Calculated properties

1. ordered Hg₀.₅Zn₀.₅Ga₂S₄ (space group C2), at 3 GPa: r²SCAN hole effective mass (harmonic mean over directions) 0.463 m_e
2. WCa₂TeO₈ (space group I4̄), -3% biaxial strain in the (100) plane: GGA-PBEsol (remark: doubtful) hole effective mass (harmonic mean over directions) 3.568 m_e
3. Rb2AuCuO2 (space group C2/m): GGA-PBE (remark: doubtful) hole effective mass (harmonic mean over directions) 0.644 m_e
4. TiSi2O6 (space group C2), -0.8% uniaxial strain along [010]: GGA-PBEsol hole effective mass (harmonic mean over directions) 2.748 m_e
5. Na3As-type Na₃Sb: GGA-PBEsol hole effective mass (harmonic mean over directions) 0.187 m_e
6. Na3HF2 (space group C2/m), +0.8% uniaxial strain along [100]: rev-vdW-DF2 (remark: doubtful) hole effective mass (harmonic mean over directions) 3.094 m_e
7. TiSi₆C₇ (space group R3m), +1.5% uniaxial strain along [0001]: GGA-PBEsol hole effective mass (harmonic mean over directions) 0.800 m_e, energy difference ΔE with respect to the unstrained lattice 3.453 meV atom⁻¹, uniaxial stress σ (positive in tension) 6.945 GPa
8. ZrGeSi₂O₈ (space group C2/m): GGA-PBEsol hole effective mass (harmonic mean over directions) 1.481 m_e, Hill-averaged shear modulus G_H 137.1 GPa, VRH Young's modulus 348.4 GPa, isotropic Poisson ratio (VRH) 0.271, isotropic aggregate V_P 9.239 km s⁻¹
9. double perovskite YNaCs₂Cl₆, at 0.5 GPa: r²SCAN (remark: doubtful) hole effective mass (harmonic mean over directions) 1.780 m_e
10. ordered Hf₂ZrSi₀.₅Ge₀.₅O₈ (space group P4̄m2): r²SCAN hole effective mass (harmonic mean over directions) 3.007 m_e
11. MgSrLi₈B₄O₁₂ (space group P2/m): PBE+D3(BJ) hole effective mass (harmonic mean over directions) 5.518 m_e
12. MgCaO2 (space group R-3m), -2% biaxial strain in the (11-20) plane: GGA-PBEsol hole effective mass (harmonic mean over directions) 0.861 m_e, energy difference ΔE with respect to the unstrained lattice 8.659 meV atom⁻¹, mean biaxial stress (tension positive) -5.972 GPa
13. ordered Ga₀.₅Al₀.₅N (space group R3m): GLLB-SC hole effective mass (harmonic mean over directions) 0.481 m_e
14. ordered Sr₀.₅Ca₀.₅TiO₃ (space group P4/mmm): rSCAN (remark: doubtful) hole effective mass (harmonic mean over directions) 1.151 m_e
15. high quartz (SiO₂), +1% uniaxial strain along [0001], other dimensions held: GGA-PBE (remark: doubtful) hole effective mass (harmonic mean over directions) 2.736 m_e
16. ordered Ge₀.₁₂₅Si₀.₈₇₅C (space group P3m1), +2% uniaxial strain along [0001]: r2SCAN+rVV10 hole effective mass (harmonic mean over directions) 0.572 m_e, energy difference ΔE with respect to the unstrained lattice 7.026 meV atom⁻¹, uniaxial stress σ (positive in tension) 10.71 GPa